AgGeSb2Te5 [P3m1] by r2SCAN+rVV10 -> enthalpy of formation -0.03 eV/atom